First-principles data

According to CCSD(T)//ωB97X-D3(BJ), the gas-phase dissociative electron attachment e⁻ + InMe(OtBu) → InMe + OtBu⁻ (remark: not checked against measurements) has a thermochemical threshold at 0 K of 0.12 eV.

At the DD-PBE0 on HSE06 geometries level, the point defect Fe_Al in wurtzite AlN (charge +1, spin 2, about C3v symmetry, nucleus: Al with 4 N at 1.89 Å, 5.01 Å from the atom with the most spin) shows a ²⁷Al CQ of 0.36 MHz and a net unpaired spin inside the atomic Voronoi polyhedron of 0.002 electrons.

According to LAK on r²SCAN geometries, an O atom (bonded to 3 In at 2.03 to 2.09 Å) in In₂O₃ in the amorphous phase (defect-free, quenched sample 6) (remark: such values missed their lab check; a learned potential made the glass) has a C_Q(¹⁷O) of 4.57 MHz.

At the LAK with a full core hole on r²SCAN geometries level, a hydroxyl's O at interstitial H (charge +1) in In-Ga-Zn oxide (amorphous, 1:3:6 metal atomic ratio) (remark: such values missed their lab check; a learned potential made the glass; some sites aren't minima in HSE06; some sites include a lasting rearrangement of the glass) shows an O K-edge XAS onset energy averaged over 31 sites (at a cross section of 0.25 Mb, broadened by 1 eV, aligned to the experimental ZnO peak) of 533.62 eV, a lower end of the range of oxygen K-edge onsets across 31 sites (defined at 0.25 Mb, 1 eV spectral broadening, energy axis calibrated with the measured ZnO peak) of 532.77 eV, a max E_onset of the O K edge (31 sites, σ_abs = 0.25 Mb, broadening 1 eV, aligned to exp. ZnO peak) of 534.23 eV, a spread (1 s.d.) of the X-ray absorption onset at the oxygen K edge among 31 sites of 0.36 eV, an O K-edge XANES onset at 0.25 Mb (mean of the 7 sites with 1 Ga and 1 Zn nearest neighbours, broadened by 1 eV, energy scale aligned to the measured ZnO peak) of 533.53 eV and an O K-edge XANES onset at 0.25 Mb (mean of the 3 sites with 1 Ga and 2 Zn nearest neighbours, broadened by 1 eV, energy scale aligned to the measured ZnO peak) of 533.90 eV.

At the HISS + transition-state theory with a kT/h prefactor level, a C adatom dangling bond above a second-layer C, backed by three Si, near the SiO₂/4H-SiC interface on the polar faces (0.5 Å into the amorphous SiO2 from interface 1, the Si face, (0001), of 4H-SiC against SiO2, total charge 0, reaction: among the atoms of C• + H2O, a step that breaks Si-C and O-H and forms C-H) (remark: one path at one site in one model; a more direct path may be much lower; not checked against measurements) shows a log10 k_−1 (k_−1 in s⁻¹, reverse step, ZPE-corrected) at 125 °C of -32.0 and a log10 k_−1 (k_−1 in s⁻¹, reverse step, ZPE-corrected) at 400 °C of -13.4.

At the DD-r²SCAN level, the (Si_Hf–Y_Hf) defect complex in ferroelectric orthorhombic HfO₂ (in its lowest form at each charge) (remark: the pair may not be bound; not checked against measurements) shows an algebraically smallest eigenvalue of Pij, the elastic dipole tensor, in the -3 charge state with EF at the valence-band edge (positive if the crystal expands) of 19.9 eV, a middle principal elastic dipole moment at charge -3, Fermi level at VBM (sign convention: positive expands the crystal) of 21.9 eV and a highest elastic dipole principal value for the defect with charge -3, Fermi level at the top of the valence band (expansion positive) of 32.1 eV.

According to LAK on r²SCAN geometries, an O atom (bonded to 1 In and 2 Ga; 2.71 Å from the defect) at interstitial H (charge +1; as a hydroxyl; nearest metals Ga at 2.3 Å, Ga at 2.6 Å, In at 2.7 Å, Ga at 2.8 Å and In at 3.0 Å) in In-Ga-Zn oxide (amorphous, 1:2:1 metal atomic ratio) (remark: such values missed their lab check; a learned potential made the glass) has a C_Q(¹⁷O) of 4.68 MHz.

At the rev-vdW-DF2 level, the reaction CH3* → CH2* + H* on Al-terminated Al3Ta(110) precovered with 8.6 CH3 per nm² (1.4 nm² cell) (remark: this method missed its lab check on clean surfaces' barriers; the layer has a lower arrangement that the search missed; the layer rearranges into a higher form than its reference, and a lower one may exist; a lower path, on which other bonds change too, may exist; the barrier may be too low, as DFT didn't follow the whole path) shows an Ea from the adsorbed reactant of 0.79 eV and a change in transition-state energy from the clean surface, with both energies relative to the gas of 0.55 eV.

According to r²SCAN+rVV10, a Si atom (in I3Si; bonded to 3 I, and to Ti of the surface) of reacted SiI4 (split into I3Si (on Ti) and I (on Ti)) on clean TiN(100) surface (coverage 0.86 per nm²) (remark: other products may be lower) has a shortest Si–I bond length of 2.48 Å, a longest Si–I bond length of 2.60 Å, a Si–Ti bond length to the surface of 2.62 Å and a Δz above the uppermost heavy atom of the adsorbate-free surface of 2.5 Å.

According to r²SCAN ΔSCF on r²SCAN+rVV10 geometries, a C atom (in C12H9Co2O6; bonded to O and Co; one of 2 alike) of reacted dicobalt hexacarbonyl tert-butylacetylene (split into C12H9Co2O6 (on Pt) and H (on Pt)) on clean Pt(111) (coverage 0.94 per nm²) (remark: not checked against measurements; other products may be lower) has a core-level C 1s binding-energy shift (relative to C bonded to O and Co in gaseous CCTBA, a mean over 6 such atoms, after adding the adsorbate-free surface's work function) of -1.44 eV, an initial-state part of the C 1s shift (relative to C bonded to O and Co in gaseous CCTBA, a mean over 6 such atoms, after adding the adsorbate-free surface's work function) of 0.76 eV and a final-state (screening) part of the C 1s shift (relative to C bonded to O and Co in gaseous CCTBA, a mean over 6 such atoms, after adding the adsorbate-free surface's work function) of -2.20 eV.

According to GGA-PBEsol, the Ge–vacancy pair moving on the Sc sublattice in C-type Sc₂O₃ (path: the lowest for long-range travel, charge -2) (remark: a rival form or path lies close; not checked against measurements) has a lowest principal value of the elastic dipole difference, saddle point minus orientation-averaged ground state (positive = expansive) of -10.7 eV, an intermediate principal value of the saddle-point elastic dipole tensor relative to the orientation-averaged ground state (positive = expansive) of -2.9 eV and a largest eigenvalue of ΔPij = Pij(saddle) − ⟨Pij(ground state)⟩ averaged over orientations (positive for lattice expansion) of 7.0 eV.

At the r²SCAN ΔSCF on r²SCAN+rVV10 geometries level, a surface Al atom (bonded to 3 O, and to C of the adsorbate; 0.3 Å above the adsorbate-free surface's top heavy atom) beside intact adsorbed CF2 on bare α-Al₂O₃ (0001) substrate (coverage 0.73 per nm²) (remark: its lab check passed, but had no case like this; at best metastable, as a reacted form is lower) shows an EB(Al 2p3/2) − EB(substrate Al 2p3/2) of 0.00 eV, an initial-state contribution to the Al 2p3/2 core-level shift relative to the substrate peak of -0.38 eV and a final-state contribution to the Al 2p3/2 core-level shift relative to the substrate peak of 0.38 eV.

At the RPBE level, Ta at the coincidence-site interface formed by Cu(111) and 3C-SiC(1̄1̄1̄) with C termination (one solute atom per 0.72 nm², matched at 13:9 surface cells, rotated by 13.9°, SiC strained by -1.4% and -1.4%) (remark: not checked against measurements; an idealized interface, with no sites tried inside the SiC) shows a min E_seg vs. substitutional solute in bulk Cu (E_seg < 0: segregation favored) of -1.54 eV.

At the r²SCAN on HSE06 geometries level, the (B_Si–F_O) defect complex in Si₂N₂O (#36) (charge -1, spin 1/2, about C1 symmetry, nucleus: N with 3 Si at 1.70 to 1.80 Å, 1.8 Å from the atom with the most spin) (remark: this charge is never the stable one) shows a ¹⁴N quadrupole coupling constant e²qQ/h of -2.26 MHz and a net unpaired spin inside the atomic Voronoi polyhedron of 0.014 electrons.

According to r²SCAN+rVV10, an isolated Ag atom on a graphene sheet under 3% in-plane biaxial tensile strain (remark: this method missed its lab check on barriers) has a hopping barrier along the easiest diffusion direction of 0.007 eV.

At the r²SCAN+rVV10 on rescaled r²SCAN geometries level, diffusion of interstitial Br in Cu (#225) (on the way Br takes a site of Cu and pushes that atom out) (remark: not checked against measurements; the small cell strains the interstitial, raising its energy; the small cell strains the saddle, raising its energy; one hop wasn't confirmed by a DFT saddle, so a barrier may be higher) shows a migration barrier for 3D diffusion without ZPE correction of 0.39 eV and a ZPE-corrected 3D migration barrier (ZPE from r2SCAN) of 0.37 eV.